Simulation summary

indium zinc oxide (amorphous, 1 In per 2 Zn), H atom (neighbours Zn at 1.69 Å (which has 4 O), Zn at 1.71 Å (3 O), Zn at 2.15 Å (4 O); nearest O at 2.67 and 2.73 Å) at an O vacancy holding one H (charge +1; as H on metal; the missing O was bonded to 1 In and 3 Zn; nearest metals Zn at 1.7 Å, Zn at 2.0 Å, Zn at 2.3 Å, In at 2.8 Å and In at 3.1 Å)
functional: LAK on r2SCAN geometries
remark: such values missed their lab check, which had only other elements; a learned potential made the glass; includes a lasting rearrangement of the glass; the sign means little, as η is near 1
C_Q(²H): -0.044 MHz
η (EFG): 0.94

Al vacancy near the interface of Si₃N₄ on polar Al₀.₂₅Ga₀.₇₅N surfaces, 3.2 Å into the Al0.25Ga0.75N from interface 1, the metal face, (0001), of Al0.25Ga0.75N against Si3N4, at a site bonded to 4 N, Fermi level at the VBM of Al0.25Ga0.75N, against fcc Al
functional: r2SCAN
remark: one site in one model; not checked against measurements
defect formation energy in charge state 0: 9.04 eV

Si (elemental silicon), Al–B defect pair (Al_Si–B_Si), net spin 1 μB at charge -1 and 0 μB at charge -2
functional: HISS
remark: the pair isn't bound at some charges
generalized coordinate change ΔQ, charge states -1/-2: 1.13 amu^½ Å
max. atomic displacement, -1/-2: 0.12 Å

amorphous 1:4:1 indium-gallium-zinc oxide, Ga atom (bonded to 4 O; 2.66 Å from the defect) at an O vacancy holding two H (charge +2; as one H on metal and a hydroxyl; the missing O was bonded to 1 In, 1 Ga and 1 Zn; nearest metals Ga at 2.1 Å, Zn at 2.2 Å, In at 2.7 Å, Ga at 2.8 Å and Zn at 3.1 Å)
functional: r2SCAN
remark: such values missed their lab check; a learned potential made the glass
⁷¹Ga quadrupolar coupling constant C_Q: 26.7 MHz
η (EFG): 0.10

bare cubic TaN(100), distorted, N atom (bonded to 2 C and Zr, and to Ta of the surface; N-C 1.47 to 1.48 Å, N-Zr 2.18 Å, N-surface Ta 2.34 Å) of intact adsorbed Zr(NEtMe)4, coverage 0.65 per nm²
functional: r2SCAN+rVV10
remark: the thin slab distorts; the surface is metastable, as it has a lower form
z − z(top heavy atom of the adsorbate-free surface): 1.7 Å

InAl3As4 in P-43m, interstitial Pd, an ordered alloy, in the growth that favours it most, with chemical potentials relative to the elements of -0.75 eV for Pd
functional: r2SCAN with HSE06 band edges
remark: a lower state may be missing; not converged with the cell's size; the defect may not keep this charge in a larger cell; not checked against measurements
energy of formation for net charge +2 with the electron chemical potential at the VBM: 1.52 eV

beta-trisilicon tetranitride, substitutional B impurity at the Si site (B_Si), neutral, 1 unpaired electron, averaged over directions
functional: PBEsol (partly with r2SCAN force constants) + T-matrix and Boltzmann transport
remark: the same calculation in r2SCAN missed its lab check; leaves out scattering by the defect's spin or reorientation; this method makes the pure crystal's conductivity far too high; a defect's relative effect may be much too large; sensitive to a small gap between the defect's levels
defect density required to reduce the lattice thermal conductivity by 10% at 300 K: 2.7e+19 per cm³
defect density required to reduce the lattice thermal conductivity by 50% at 300 K: 3.8e+20 per cm³

amorphous In-Ga oxide (In:Ga = 1:5), Ga atom (with a share of the trapped electrons; neighbours O at 1.93, 1.98 and 1.98 Å; nearest metal In at 2.66 Å; 1.83 Å from the defect) at an O vacancy (charge 0; the missing O was bonded to 1 In and 2 Ga; nearest metals In at 1.8 Å, Ga at 1.8 Å, Ga at 3.0 Å, Ga at 3.1 Å and Ga at 3.5 Å)
functional: HSE06 on r2SCAN geometries
remark: such values missed their lab check; a learned potential made the glass; the sign means little, as η is near 1
⁷¹Ga quadrupolar coupling constant C_Q: -24.1 MHz
η (EFG): 0.98

OH-terminated anatase TiO₂(001) with 4.7 terminal OH groups per nm², reaction O-H* + Si2Cl6 → O-Si(SiCl3)Cl2* + HCl (first ligand exchange; SiCl3 = trichlorosilyl), 1.28 nm² cell
functional: rev-vdW-DF2//r2SCAN+rVV10
remark: r2SCAN+rVV10 missed its lab check on barriers; other bonds change too; the saddle may be that of another motion
activation barrier relative to an intermediate: 0.46 eV
transition-state energy relative to the separated reactants: -0.02 eV
reverse barrier height with respect to an intermediate: 0.47 eV

CH₃CH(CH₃)OH on Cl-precovered Ru(0001) (5.9 Cl/nm²), 1.02 nm² cell
functional: r2SCAN+rVV10//rev-vdW-DF2
remark: the same calculation in rev-vdW-DF2 missed its lab check on clean surfaces
ΔE_ads (negative for stable adsorption): -1.18 eV
adsorption energy relative to that on the clean surface (positive = destabilized): -0.08 eV

wurtzite AlN with Y on 8.33% of the cation sites, (0001) film at 0% biaxial strain, one quasi-random Al44Y4N48 cell, uniform polarization reversal through the layered hexagonal structure
functional: r2SCAN+rVV10
½ΔP on switching, c-axis component: 126.9 μC/cm²
average relative displacement of anions and cations on polarization reversal: 1.159 Å
path-averaged dynamical charge of the anion: -2.98 e

first intermediate in the aqueous cleavage of the Ge-Ge bond of GeH2(OH)-GeH3 (a cluster model of germanium) by water (helped by NH3), 3 further explicit waters, etchant at 1 mol/L, associative path; at this point: adduct
functional: B3LYP-D4/C-PCM
r(Ge–Ge_leaving): 2.438 Å

V_O–F complex near the SiO₂/polar GaN interface, 1.4 Å into the amorphous SiO2 from interface 2, the N face, (000-1), of GaN against SiO2
functional: HSE06
remark: one site in one model; its depth differs with its charge
total spin magnetization in charge state -1: 0.00 Bohr magnetons
closest-neighbor bond length of the F atom, to Si, charge state -1: 1.599 Å
intrinsic atomic orbital charge, F atom, q = -1: -0.55 e

α-cristobalite SiO2(101) with 4.9 single silanols per nm², O atom (in C12H21O5Ti; bonded to O and C; one of 2 alike) of the adsorbed product of the step O-Ti(C5Me5)(OMe)2* + O3 → O-Ti(OMe)2(C5Me5O3)* (earlier: Ti(C5Me5)(OMe)3 binds at O-H and loses OMe as MeOH), coverage 0.61 per nm²
functional: r2SCAN ΔSCF on r2SCAN+rVV10 geometries
remark: its lab check passed, but had no case like this; the product may have lower forms; less sure, as electrons probably drifted into a level that the hole pulls down
O 1s binding energy (referenced to the vacuum level of the adsorbate-free surface, calibrated to one measured line): 538.81 eV
E_B(O 1s) − E_B(substrate O 1s): 0.84 eV
O 1s final-state shift vs. the substrate line: -0.74 eV

amorphous 3:2:1 indium-gallium-zinc oxide, O atom (of a hydroxyl; neighbours Zn at 2.03 Å (which has 3 O), In at 2.23 Å (6 O); H at 0.985 Å; 0.98 Å from the defect) at interstitial H (charge +1; as a hydroxyl; nearest metals Zn at 2.4 Å, In at 2.6 Å, Zn at 2.8 Å, Ga at 3.2 Å and Ga at 3.4 Å)
functional: r2SCAN with a full core hole
remark: such values missed their lab check; a learned potential made the glass
O K-edge XAS onset shift vs. the same atom in the defect-free structure: 1.04 eV
O K-edge absorption centroid shift relative to the same atom without the defect: 0.46 eV

β-gallium sesquioxide, Ti–vacancy defect pair (Ti_Ga–V_O), on the Ga site with 6 O neighbours at a mean 2.00 Å and the O site with 4 Ga neighbours at a mean 2.01 Å, net spin 1 μB at charge +2 and 0 μB at charge +1, in a metastable form at charge +1
functional: HSE06
remark: one charge is never the lowest (negative U); it has rearranged away from the named sites; the pair isn't bound at some charges; such values missed their lab check
Franck–Condon shift d_FC in charge state +2, from the geometry of charge state +1: 1.29 eV

reaction Hf(N(CH3)2)4* + H* → Hf(N(CH3)2)3* + HN(CH3)2* on Si-terminated HfSi(210) (axes b < c < a)
functional: RPBE//rev-vdW-DF2
remark: the saddle is only one stage's, and another may be higher; DFT didn't follow the whole path
reaction barrier referenced to the separately adsorbed reactants: 0.96 eV

clean Ir(111), surface Ir atom (bonded to 9 Ir, and to C and Co of the adsorbate; 0.2 Å above the adsorbate-free surface's top heavy atom) beside reacted Co(CO)3(NO) (split into C2CoNO3 (on Ir) and CO (on Ir)), coverage 0.98 per nm²
functional: RPBE ΔSCF on r2SCAN+rVV10 geometries
remark: its lab check passed, but had no case like this; other products may be lower
Ir 4f7/2 core-level binding energy (CLBE, Fermi-level reference, aligned to one measured peak): 60.71 eV
E_B(Ir 4f7/2) − E_B(substrate Ir 4f7/2): -0.10 eV

homogeneous gas reaction in which ReF₆ and SiH(CH₃)₃ swap ligands to yield ReHF₅ and SiF(CH₃)₃
functional: ωB97X-D3(BJ)
doublet TS entropy relative to isolated reactants (T = 298 K, p = 1 bar): -167.9 J/(mol K)
ZPE(TS) − ΣZPE(isolated reactants) for the doublet path: 8.3 kJ mol⁻¹

rhombohedral YOF in R-3m, Nb on Y's site
functional: r2SCAN
Bader charge of the Nb atom in charge state +2: 2.86 e
Bader charge of the Nb atom in charge state +1: 2.47 e
Bader charge of the Nb atom in charge state 0: 2.07 e

reaction in which Br₂ in water oxidizes the aluminum–antimony bond of the AlSb model cluster AlCl₂(H₂O)-SbH₂, 3 further explicit waters, etchant at 1 mol/L, one-step oxidation
functional: PBE0-D3(BJ)/SMD//B3LYP-D4
remark: this method missed its lab check; includes the metal's uptake of water; the metal may hold too few waters
free energy of the pre-reaction complex with respect to the isolated reactants at 25 °C: -10.1 kJ mol⁻¹
ΔG of the product complex vs. separated reactants (25 °C): -330.2 kJ mol⁻¹

GaP (gallium monophosphide), substitutional Si impurity at the Ga site (Si_Ga), charge +1, Td symmetry, local vibrational mode: the only one, 3-fold degenerate
functional: r2SCAN
Δω_harm (²⁸Si→³⁰Si at defect Si): -8.3 cm⁻¹

reaction Al(acac)I* → Al(acac)* + I* on Al/Cu-terminated η2-CuAl(001) (axes b < c < a), acac: acetylacetonate
functional: optB88-vdW//rev-vdW-DF2
remark: the same calculation in rev-vdW-DF2 missed its lab check
forward activation barrier from the adsorbed reactant: 0.43 eV

amorphous 1:2:1 indium-gallium-zinc oxide, In atom (with a share of the trapped electrons; neighbours O at 2.13, 2.16, 2.16 and 2.58 Å; nearest metal Zn at 2.59 Å; 2.55 Å from the defect) at an O vacancy holding one H (charge -1; as H on metal; the missing O was bonded to 1 In, 1 Ga and 1 Zn; nearest metals Ga at 1.8 Å, Zn at 2.1 Å, In at 2.6 Å, Zn at 3.0 Å and Ga at 3.2 Å)
functional: HSE06 on r2SCAN geometries
remark: such values missed their lab check, which had only other elements; a learned potential made the glass; it may ionize in a larger cell; metals trap two of the electrons, and in HSE06 such forms are almost never as stable as charge +1
¹¹⁵In quadrupole coupling C_Q (eQV_zz/h): -313 MHz
η (EFG): 0.31